First-principles data

OH-terminated amorphous SiO$_{2}$ (4.1 OH nm⁻²), reaction O-H* + Ru(tmm)(CO)3 → O-Ru(CO)3(tmm·H)* (Ru(tmm)(CO)3 = tricarbonyl(trimethylenemethane)ruthenium) at a full inhibitor layer of (tert-butyl)(dimethylamino)dimethylsilane (bound by SiMe2(tBu)(NMe2) + H* → SiC6H15* + C2H7N; 2.1 per nm²), less one molecule per cell,, 1.45 nm² slab cell, gas phase at 10 Pa / transition-state theory on optB88-vdW//r²SCAN+rVV10 (remark: not checked against measurements; from a constrained structure, not a true saddle; one patch of a glass that a learned potential made; the slab has a lower form; with estimated vibrations) / Arrhenius activation energy of the reaction from the adsorbed state (250 °C) 1.08 eV / log10 of the rate constant of the reaction from the adsorbed state in s⁻¹ (250 °C) 1.5 / log10 of the reverse rate constant in s⁻¹ (250 °C) 4.3 / log10 of the forward rate per site in s⁻¹, ignoring the reverse reaction (250 °C) -4.5